First-principles data

Crystal; Symmetry; Functional; Remark; ΔEf [eV atom⁻¹]
TaReMoP3; Cm; DFT (LDA); doubtful: it includes the strain energy of another functional's geometry; -0.67
RbAg3Te2; P-3m1; MACE-MPA-0 (machine-learned potential); doubtful: it relaxed to a cell whose proportions differ from the given one's by over 8%; -0.38
monoclinic InAlSe2; C2/c; DFT (LDA); doubtful: it includes the strain energy of another functional's geometry; -0.64
orthorhombic Sc2TiPt3; Immm; DFT-PBEsol; -; -1.12
CuGaAl; F-43m; rVV10; -; -0.12
monoclinic CdBiSbF8; Cm; r2SCAN+D3(BJ); -; -2.50
rhombohedral MoPd4; R-3m; MACE-MPA-0 (machine-learned potential); -; -0.04
tetragonal MoTi4C5; I4/m; MS-PBEl; doubtful: it includes the strain energy of another functional's geometry; -0.75
tetragonal BeAg2SnS4; I-42m; hybrid DFT (HSE06); doubtful: it includes the strain energy of another functional's geometry; -0.49
cubic Ba2CrNbS6; Fm-3m; MS1; not the ground state; -1.42
tetragonal CdNbNi2; P4/mmm; DFT (r2SCAN); -; -0.05
rhombohedral Pb2Zn3Se4Te; R3m; SevenNet-0 (machine-learned potential); -; -0.55
Nb3WC2N2; Pmm2; DFT (r2SCAN); -; -0.68
orthorhombic NbZr2TiN4; Pmm2; rev-vdW-DF2; -; -1.72
YTa2Ge2; I4/mmm; SCAN; doubtful: it includes the strain energy of another functional's geometry; -0.63
monoclinic HfV2S2Se3Te; Cm; r2SCAN+D3(BJ); -; -0.99
orthorhombic Ti4Pt3Cu; Pmmm; optB88-vdW; doubtful: it includes the strain energy of another functional's geometry; -0.72
tetragonal MgAg2SnSe4; I-4; hybrid DFT (HSE06); doubtful: it includes the strain energy of another functional's geometry; -0.60
orthorhombic SrZnInGe2; Imm2; hybrid DFT (HSE06); -; -0.27
orthorhombic SrBaAl2; Amm2; hybrid DFT (HSE06); -; -0.17
rhombohedral Na3VS3Se; R3m; DFT (r2SCAN); -; -1.16
LaNi2PO; Cmcm; DFT-PBEsol; -; -1.55
trigonal Sn3NbGa2N2; P3m1; r2SCAN+SOC; -; 0.10
rhombohedral ZnAlAsSe; R3m; PBEsol+D3(BJ); -; -0.48